Q: What does SevenNet-0 (machine-learned potential) give for Ti2NiAl2 (R3m)?
A: The Hill-averaged shear modulus G_H is 10.53 GPa, the VRH-averaged elastic modulus E is 30.64 GPa, the elastic stiffness coefficient c11 is 132.8 GPa, the elastic stiffness coefficient c12 is 103.3 GPa, the elastic stiffness coefficient c13 is 95.15 GPa and the elastic stiffness coefficient c33 is 174.2 GPa.

Task: estimate the CHGNet 0.3.0 (machine-learned potential) result for Sn2Gd2O7 (C2/m, No. 12).
Answer: Hill-averaged shear modulus G_H 23.29 GPa, VRH-averaged elastic modulus E 64.56 GPa, polycrystalline Poisson's ratio ν (Hill average) 0.386, polycrystalline P-wave velocity 4.617 km s⁻¹, shear sound speed (polycrystalline) 1.988 km s⁻¹ and θ_D from the mean sound velocity 260.0 K

Task: estimate the MACE-MPA-0 (machine-learned potential) result for Al4Cu2Ti (R-3m, No. 166).
Answer: Hill-averaged shear modulus G_H 62.23 GPa, VRH-averaged elastic modulus E 157.9 GPa, elastic stiffness coefficient c11 194.8 GPa, elastic stiffness coefficient c12 73.59 GPa, elastic stiffness coefficient c13 74.83 GPa and elastic stiffness coefficient c33 188.0 GPa

Q: What does GGA-PBEsol give for ZnAl2SiN4 (I-42m)?
A: The Hill-averaged shear modulus G_H is 119.9 GPa, the VRH-averaged elastic modulus E is 301.3 GPa, the elastic stiffness coefficient c11 is 302.8 GPa, the elastic stiffness coefficient c12 is 153.6 GPa and the elastic stiffness coefficient c13 is 163.3 GPa.